Calculated properties

Within scalar-relativistic MP2, a free pair of neutral boron and palladium atoms (energies in the center-of-mass system, collision at zero impact parameter, lowest state found) (remark: not checked against measurements) is found to have a closest-approach distance at 3000 eV of 0.245 angstrom.

a free pair of neutral sulfur and mercury atoms (energies in the center-of-mass system, collision at zero impact parameter, lowest state found) was studied in scalar-relativistic PBE0 (remark: not checked against measurements), where its closest-approach distance at 1 eV equals 1.894 angstrom, its closest-approach distance at 3 eV equals 1.773 angstrom, its closest-approach distance at 10 eV equals 1.574 angstrom, its closest-approach distance at 30 eV equals 1.345 angstrom, its closest-approach distance at 100 eV equals 1.074 angstrom and its closest-approach distance at 300 eV equals 0.842 angstrom.

Within scalar-relativistic LDA, a free pair of neutral argon and vanadium atoms (energies in the center-of-mass system, collision at zero impact parameter, lowest state found) (remark: not checked against measurements) is found to have a closest-approach distance at 1000 eV of 0.4744 angstrom and a closest-approach distance at 3000 eV of 0.3135 angstrom.

Within scalar-relativistic Hartree-Fock, an isolated pair of neutral Mn and Sr atoms (lowest electronic state found, head-on collision, by centre-of-mass energy) (remark: not checked against measurements) is found to have a closest-approach distance at 1000 eV of 0.580 angstrom and a closest-approach distance at 3000 eV of 0.3997 angstrom.

a free pair of neutral magnesium and strontium atoms (energies in the center-of-mass system, collision at zero impact parameter, lowest state found) was studied in scalar-relativistic MP2 (remark: not checked against measurements; less sure, as one determinant describes the pair poorly), where its closest-approach distance at 10 eV equals 1.761 angstrom and its closest-approach distance at 30 eV equals 1.360 angstrom.

an isolated pair of neutral H and Ga atoms (lowest electronic state found, head-on collision, by centre-of-mass energy) was studied in scalar-relativistic Hartree-Fock (remark: not checked against measurements), where its closest-approach distance at 1 eV equals 1.148 angstrom, its closest-approach distance at 3 eV equals 1.055 angstrom, its closest-approach distance at 10 eV equals 0.878 angstrom, its closest-approach distance at 30 eV equals 0.662 angstrom, its closest-approach distance at 100 eV equals 0.4354 angstrom and its closest-approach distance at 300 eV equals 0.286 angstrom.

a free pair of neutral argon and tantalum atoms (energies in the center-of-mass system, collision at zero impact parameter, lowest state found) was studied in scalar-relativistic r2SCAN (remark: not checked against measurements; lacks spin-orbit coupling, which matters here), where its closest-approach distance at 1 eV equals 2.236 angstrom, its closest-approach distance at 3 eV equals 1.962 angstrom, its closest-approach distance at 10 eV equals 1.667 angstrom, its closest-approach distance at 30 eV equals 1.386 angstrom and its closest-approach distance at 100 eV equals 1.083 angstrom.

Within scalar-relativistic Hartree-Fock, an isolated pair of neutral Zn and Te atoms (lowest electronic state found, head-on collision, by centre-of-mass energy) (remark: not checked against measurements) is found to have a closest-approach distance at 1 eV of 2.120 angstrom, a closest-approach distance at 3 eV of 1.911 angstrom, a closest-approach distance at 10 eV of 1.649 angstrom, a closest-approach distance at 30 eV of 1.389 angstrom, a closest-approach distance at 100 eV of 1.112 angstrom and a closest-approach distance at 300 eV of 0.884 angstrom.